crystal, space group, system, theory, result
Pd1 Pt15 Si24, P3m1, -, r²SCAN, volume 16 Å^3/atom
Ga1 Se8 Zr4, R-3m, -, r²SCAN+rVV10, shear modulus 27 GPa; elastic modulus 62 GPa
double perovskite Ba2CaTeO6, -, "neutral O vacancy, O-rich regime", r²SCAN, ΔE_f 4.0 eV
Hf1 O8 Sn1 Zr2(11-1) surface, P2, -, the study of adsorption in HSE06+D4 (starting from r²SCAN's structures), E_ads of NH3 (HSE06+D4) -2.08 eV
Nb8Mn, I4/mmm, "element: Nb, temperature: 1500, vacancies: 2", "PET-OMat, by classical dynamics", "log₁₀ D*(Nb) (value or upper bound, 1500 K, 2% Nb vacancies, uMLIP MD) -6.56 cm²/s; Arrhenius activation energy of niobium diffusivity with 2% of niobium sites unoccupied from MD simulations using a foundation potential 0.78 eV"
In36 Rh1 Se18 Te17, P3m1, -, r²SCAN+rVV10, ΔE_f -0.5 eV atom⁻¹
cubic YSn3, -, -, r²SCAN+rVV10, magnetic moment per atom 0.0 μ_B/atom
I2 Li1 Na1 Ni2 O12, P2, -, r²SCAN+U+rVV10, m_h* along the lightest direction 2.87 m_0; maximum eigenvalue of the hole effective-mass tensor 5.47 m_0; depth of the highest opposite-spin valence state below the valence band maximum 0.00 eV; energy separation between the highest and second-highest valence bands at the VBM k-point 0.15 eV